Calculated properties

r2SCAN meta-GGA run on elemental silicon (Si) (Fd3̄m), ordered substitutional alloy with Sn occupying 1/16 of the Si sites, charge-neutral Si₁₅Sn cell with F4̄3m symmetry, sheared on the (111) plane in the [112̄] direction, remaining stresses relaxed to zero finished: distance between the Si-Sn neighbours that the load stretches most (at 17.5% shear strain) = 2.539 Å, distance between the Si-Sn neighbours that the load stretches most (at 21% shear strain) = 2.551 Å, distance between the Si-Sn neighbours that the load stretches most (at 24.5% shear strain) = 2.564 Å, distance between the Si-Sn neighbours that the load stretches most (at 28% shear strain) = 2.579 Å, distance between the Si-Sn neighbours that the load stretches most (at 31.5% shear strain) = 2.594 Å, distance between the Si-Sn neighbours that the load stretches most (at 35% shear strain) = 2.612 Å